Simulation summary

DFT-r2SCAN gives an extra B atom at an interstitial site in a stack of amorphous HfO2 between TiN(001) electrodes (1.3 angstrom from the electrode's outer atomic plane at interface no. 1, 8.6×10¹³ per square centimetre) (remark: one site in one model) a ΔN_Bader of the electrode due to the defect (positive for electrons gained) of 0.72, a length of the shortest bond formed by the B atom, with N of 1.430 angstrom and a Bader charge on B of 1.01 e.